When a Si dangling bond (backed by three N) near the interface of SiO2 on Si3N4 (6.8 Å into the amorphous Si3N4 from interface 1, Fermi level at the VBM of amorphous Si3N4, against H2 molecules) is calculated with DFT (r2SCAN) (remark: one site in one model; not checked against measurements), the formation energy starting from the H-saturated site, charge state q = +1 is -1.46 eV. We ran DFT (r2SCAN) on a Si dangling bond (backed by three O) near the interface of SiO2 on Si(111) (model 2) (1.2 Å into the amorphous SiO2 from interface 1, Fermi level at the VBM of Si, against H2 molecules) (remark: one site in one model; a nearby site is lower; a lower state of another sort isn't counted; not checked against measurements) and found that its formation energy starting from the H-saturated site, charge state q = -1 is 3.21 eV. When an O dangling bond (backed by one Al) near the interface of amorphous Al2O3 on monolayer WSe2 (1.0 Å into the amorphous Al2O3 from interface 2, Fermi level at the VBM of monolayer WSe2, against H2 molecules) is calculated with HSE06+D3(BJ) (remark: one site in one model; not checked against measurements), the formation energy starting from the H-saturated site, charge state q = 0 is 3.03 eV. We ran DFT (r2SCAN) on a dangling bond of Ge3≡Ge• type near the Ge(001)/HfO2 interface (0.4 Å into the Ge from interface 1, the upper (001) face of Ge against HfO2, Fermi level at the VBM of Ge, against H2 molecules) (remark: one site in one model; not checked against measurements) and found that its formation energy starting from the H-saturated site, charge state q = 0 is 0.49 eV and its formation energy starting from the H-saturated site, charge state q = -1 is 0.41 eV. We ran hybrid DFT (HSE06) on a Ga dangling bond (backed by three N) near the interface of Si3N4 on the polar faces of Al0.25Ga0.75N (0.6 Å into the Al0.25Ga0.75N from interface 1, the metal face, (0001), of Al0.25Ga0.75N against Si3N4, Fermi level at the VBM of Al0.25Ga0.75N, against H2 molecules) (remark: one site in one model; the defect moves or rebonds away from this site; not checked against measurements) and found that its formation energy starting from the H-saturated site, charge state q = -1 is 3.65 eV. We ran DFT (r2SCAN) on an As dangling bond (backed by two Ga and one In) near the interface of Al2O3 on In0.5Ga0.5As(110) (0.6 Å into the In0.5Ga0.5As from interface 1, the upper (110) face of In0.5Ga0.5As against Al2O3, Fermi level at the VBM of In0.5Ga0.5As, against H2 molecules) (remark: one site in one model; the defect moves or rebonds away from this site; a charge may be bound only by the small cell; not checked against measurements) and found that its formation energy starting from the H-saturated site, charge state q = 0 is -0.25 eV. We ran DFT (r2SCAN) on a Si dangling bond (backed by three Si) near the interface of HfO2/SiO2 on Si(001) (model 2) (0.6 Å into the Si from interface 4, the lower (001) face of Si against SiO2, Fermi level at the VBM of Si, against H2 molecules) (remark: one site in one model; not checked against measurements) and found that its formation energy starting from the H-saturated site, charge state q = +1 is 1.36 eV, its formation energy starting from the H-saturated site, charge state q = 0 is 1.11 eV and its formation energy starting from the H-saturated site, charge state q = -1 is 1.68 eV. We ran HISS on an N dangling bond (backed by two Si) near the interface of Si3N4 on Si(001) (0.7 Å into the Si from interface 1, Fermi level at the VBM of Si, against H2 molecules) (remark: one site in one model; not checked against measurements) and found that its formation energy starting from the H-saturated site, charge state q = +1 is 1.96 eV and its formation energy starting from the H-saturated site, charge state q = -1 is 2.28 eV. We ran hybrid DFT (HSE06) on a Ga dangling bond (backed by three N) near the interface of Si3N4 on the polar faces of GaN (0.6 Å into the GaN from interface 1, the Ga face, (0001), of GaN against Si3N4, Fermi level at the VBM of GaN, against H2 molecules) (remark: one site in one model; not checked against measurements) and found that its formation energy starting from the H-saturated site, charge state q = +1 is -1.43 eV and its formation energy starting from the H-saturated site, charge state q = 0 is 1.22 eV. When an undercoordinated Si atom with three Si neighbours near the interface of an Al2O3/SiO2 stack on Si(001) (0.5 Å into the Si from interface 1, the upper (001) face of Si against SiO2, Fermi level at the VBM of Si, against H2 molecules) is calculated with DFT (r2SCAN) (remark: one site in one model; not checked against measurements), the formation energy starting from the H-saturated site, charge state q = 0 is 1.13 eV and the formation energy starting from the H-saturated site, charge state q = -1 is 1.68 eV. When a threefold-coordinated C atom with one dangling bond and three Si neighbours, near the interface between Al2O3 and 4H-SiC(0001) (1.1 Å into the 4H-SiC from interface 2, the C face, (000-1), of 4H-SiC against Al2O3, Fermi level at the VBM of 4H-SiC, against H2 molecules) is calculated with hybrid DFT (HSE06) (remark: one site in one model; not checked against measurements), the formation energy starting from the H-saturated site, charge state q = +1 is 2.06 eV, the formation energy starting from the H-saturated site, charge state q = 0 is 1.95 eV and the formation energy starting from the H-saturated site, charge state q = -1 is 3.21 eV. When a dangling bond on a Ge atom back-bonded to two Ge and one Si, near the interface between SiO2 and unstrained Si0.25Ge0.75(001) (0.5 Å into the Si0.25Ge0.75 from interface 2, Fermi level at the VBM of Si0.25Ge0.75, against H2 molecules) is calculated with HISS (remark: one site in one model; not checked against measurements), the formation energy starting from the H-saturated site, charge state q = +1 is 1.53 eV, the formation energy starting from the H-saturated site, charge state q = 0 is 1.09 eV and the formation energy starting from the H-saturated site, charge state q = -1 is 1.39 eV. We ran HISS on an N dangling bond (backed by three Ga) near the interface of Al2O3 on GaN(0001) (1.2 Å into the GaN from interface 2, the N face, (000-1), of GaN against Al2O3, Fermi level at the VBM of GaN, against H2 molecules) (remark: one site in one model; not checked against measurements) and found that its formation energy starting from the H-saturated site, charge state q = 0 is 2.56 eV and its formation energy starting from the H-saturated site, charge state q = -1 is 4.28 eV. We ran hybrid DFT (HSE06) on an N dangling bond (backed by three Ga) near the interface of SiO2 on GaN(1-100) (1.0 Å into the GaN from interface 1, Fermi level at the VBM of GaN, against H2 molecules) (remark: one site in one model; not checked against measurements) and found that its formation energy starting from the H-saturated site, charge state q = 0 is 2.71 eV and its formation energy starting from the H-saturated site, charge state q = -1 is 4.13 eV. When a dangling bond of N3≡Ga• type near the GaN(0001)/HfO2 interface (HfO2/Ga-polar GaN(0001) interface 1, 0.7 Å away on the GaN side, EF = EV(GaN), relative to H2 molecules) is calculated with HISS (remark: one site in one model; not checked against measurements), the formation energy starting from the H-saturated site, charge state q = +1 is -2.02 eV, the formation energy starting from the H-saturated site, charge state q = 0 is 1.33 eV and the formation energy starting from the H-saturated site, charge state q = -1 is 5.17 eV. When a near-interface Ge dangling-bond defect backed by one Ge and two Si at SiO2 on relaxed Si0.5Ge0.5(001) (0.9 Å into the Si0.5Ge0.5 from interface 1, Fermi level at the VBM of Si0.5Ge0.5, against H2 molecules) is calculated with DFT (r2SCAN) (remark: one site in one model; not checked against measurements), the formation energy starting from the H-saturated site, charge state q = 0 is 0.97 eV and the formation energy starting from the H-saturated site, charge state q = -1 is 1.06 eV. We ran HSE06+D3(BJ) on an O dangling bond (backed by two Hf) near the interface of amorphous HfO2 on monolayer WSe2 (1.6 Å into the amorphous HfO2 from interface 1, Fermi level at the VBM of monolayer WSe2, against H2 molecules) (remark: one site in one model; not checked against measurements) and found that its formation energy starting from the H-saturated site, charge state q = 0 is 2.89 eV and its formation energy starting from the H-saturated site, charge state q = -1 is 2.00 eV. When an In dangling bond (backed by two P and one O) near the interface of Al2O3 on In-terminated InP(001) (0.3 Å into the InP from interface 2, the lower cation-terminated (001) face of InP against Al2O3, Fermi level at the VBM of InP, against H2 molecules) is calculated with DFT (r2SCAN) (remark: one site in one model; the defect moves or rebonds away from this site; not checked against measurements), the formation energy starting from the H-saturated site, charge state q = +1 is -0.90 eV. We ran hybrid DFT (HSE06) on a C dangling bond back-bonded to three Si atoms near the interface of SiO2 on the polar faces of 4H-SiC (model 4) (1.0 Å into the 4H-SiC from interface 2, the C face, (000-1), of 4H-SiC against SiO2, Fermi level at the VBM of 4H-SiC, against H2 molecules) (remark: one site in one model; not checked against measurements) and found that its formation energy starting from the H-saturated site, charge state q = +1 is 2.36 eV, its formation energy starting from the H-saturated site, charge state q = 0 is 2.16 eV and its formation energy starting from the H-saturated site, charge state q = -1 is 3.84 eV. We ran HISS on Si DB with Si_2O backbonding near the interface of ZrO2/SiO2/Si(001) (0.5 Å into the Si from interface 4, the lower (001) face of Si against SiO2, Fermi level at the VBM of Si, against H2 molecules) (remark: one site in one model; not checked against measurements) and found that its formation energy starting from the H-saturated site, charge state q = +1 is 1.07 eV, its formation energy starting from the H-saturated site, charge state q = 0 is 1.44 eV and its formation energy starting from the H-saturated site, charge state q = -1 is 2.89 eV. We ran DFT (r2SCAN) on a near-interface Ge DB (three O back bonds) in nitrided GeO2 on Ge(001) (a-GeO2, 5.1 Å from interface 1, EF at Ge VBM, chemical potential from the H2 molecule) (remark: one site in one model; not checked against measurements) and found that its formation energy starting from the H-saturated site, charge state q = 0 is 1.25 eV and its formation energy starting from the H-saturated site, charge state q = -1 is 1.40 eV. We ran DFT (r2SCAN) on an N DB with three Ga back bonds near the SiO2/Al0.25Ga0.75N interfaces on the polar faces (Al0.25Ga0.75N side, 1.1 Å from interface 2 (N-polar (000-1) Al0.25Ga0.75N/SiO2), E_F = 0 at the VBM of Al0.25Ga0.75N, molecular H2 reservoir) (remark: one site in one model; not checked against measurements) and found that its formation energy starting from the H-saturated site, charge state q = 0 is 2.23 eV and its formation energy starting from the H-saturated site, charge state q = -1 is 3.72 eV. We ran HSE06+D3(BJ) on an O dangling bond (backed by two Hf) near the interface of amorphous HfO2 on monolayer WS2 (1.2 Å into the amorphous HfO2 from interface 1, Fermi level at the VBM of monolayer WS2, against H2 molecules) (remark: one site in one model; not checked against measurements) and found that its formation energy starting from the H-saturated site, charge state q = 0 is 2.88 eV and its formation energy starting from the H-saturated site, charge state q = -1 is 2.88 eV. When a dangling bond of Ge3≡Ge• type near the Ge(001)/Al2O3 interface (0.3 Å into the Ge from interface 1, the upper (001) face of Ge against Al2O3, Fermi level at the VBM of Ge, against H2 molecules) is calculated with hybrid DFT (HSE06) (remark: one site in one model; not checked against measurements), the formation energy starting from the H-saturated site, charge state q = -1 is 0.75 eV.